DFT results

monoclinic HfO₂ (space group P2₁/c), interstitial N atom (Nᵢ), net spin moment: 0 μB for charge +3, 1 μB for charge +2
functional: HISS
generalized coordinate change ΔQ, charge states +3/+2: 2.73 amu^½ Å
peak atomic displacement for the +3/+2 charge-state pair: 0.15 Å

adsorbed cyclopentadiene (C5H6) on Mo(110)
functional: RPBE//rev-vdW-DF2
remark: the same calculation in rev-vdW-DF2 missed its lab check
adsorption energy, with more negative values meaning stronger binding: -1.12 eV
formation energy relative to CH₄(g) and H₂(g): 5.38 eV

4H-SiC (P63mc) with Sn on 1.56% of the C sites (7.6×10²⁰ cm⁻³), periodic array of neutral dopants, site beside 4 Si (hexagonal), at the undoped r2SCAN lattice, site symmetry 3m
functional: r2SCAN
remark: not checked against measurements; another form is close in energy, and other methods may prefer it
⟨dNN⟩ around Sn: 2.275 Å
shortest distance from Sn to an atom in its first coordination shell: 2.271 Å
longest bond length around Sn: 2.288 Å
Sn offset from the regular lattice position: 0.01 Å
⟨dNN⟩ of the replaced atom in the pure host: 1.886 Å
average linear lattice strain if the cell were allowed to relax: 0.606 %

H2O adsorbed on Si(100)-(2×1), with one OH and one H on each dimer, and every OH on the same side of the row, coverage 0.85 per nm², intact
functional: RPBE-D3//r2SCAN+rVV10
remark: not checked against measurements
Ead (negative values indicate attraction to the surface): -0.58 eV